Calculated properties

## Ca3Al3Sn2TaO14 [P321, #150]
r2SCAN meta-GGA results
remark: doubtful
hole effective mass mh* harmonically averaged over directions: 3.075 m_0

## C8H6N2O2S4 [P-1, #2], P = 1.5 GPa
r2SCAN meta-GGA results
hole effective mass mh* harmonically averaged over directions: 0.616 m_0

## Te2Se [P63mc, #186], uniaxial [0001] strain of -1.5%
r2SCAN+D3(BJ) results
hole effective mass mh* harmonically averaged over directions: 0.264 m_0
total energy per atom referenced to zero strain: 0.634 meV per atom
applied uniaxial stress (σ > 0 for tension): -0.432 GPa

## AlPGeS [P3m1, #156], in the AlPSiS lattice
r2SCAN+D3(BJ) results
hole effective mass mh* harmonically averaged over directions: 0.452 m_0
Voigt–Reuss–Hill shear modulus: 24.59 GPa
Young's modulus E in the Hill approximation: 62.13 GPa
C11: 156.9 GPa
C12: 37.73 GPa